{"formula": "MnFe₅", "sg": "P1", "xc": "PBEsol", "average DOS within approximately ±0.4 eV of the Fermi level [states/eV per atom]": 1.203}
{"formula": "Ti₃Ir", "sg": "Immm", "case": "neutral point defect Vac_Ir, in the titanium-rich limit, using a cell of 36 atoms", "xc": "r2SCAN+SOC", "remark": "doubtful: it includes the strain energy of another functional's geometry", "E_form [eV]": 1.36}
{"formula": "Ca₄CuAg₃Te₄F₄", "sg": "I4̄2m", "xc": "PET-MAD-S 1.6+D3(BJ) (machine-learned potential)", "isotropic aggregate VS [km s⁻¹]": 1.933, "ΘD (elastic) [K]": 237.7}
{"formula": "Mg₄Zn₄Te₃Se₅", "sg": "P1", "xc": "r²SCAN", "hole conductivity effective mass (directional harmonic mean) [m0]": 0.459, "alloy formation enthalpy from the Pm parent compounds MgZnTe₂ and MgZnSe₂ [meV/atom]": 16.14}
{"formula": "CrAlSe3", "sg": "P21/m", "case": "sheet, 1 layer", "xc": "HSE06", "remark": "doubtful: it includes the strain energy of another functional's geometry", "ΔHf [eV/atom]": -0.91}
{"formula": "zeta′-Au₅Sn", "case": "point defect Ir_Au (next to 10 Au and 2 Sn), 1-in-20 replacement", "xc": "r2SCAN+rVV10", "remark": "doubtful", "average DOS within approximately ±0.4 eV of the Fermi level [states/eV per atom]": 0.340}
{"formula": "Mn2Pt5Zn", "sg": "Pbam", "case": "(100) surface, 5.4 Å film", "xc": "r²SCAN", "electron work function [eV]": 4.65}
{"formula": "Mn₂Ge", "case": "film with its surfaces parallel to the (101̄0) planes, t ≈ 14 Å, outermost Mn atoms replaced with Ti", "xc": "r²SCAN", "remark": "doubtful", "electron work function [eV]": 3.68}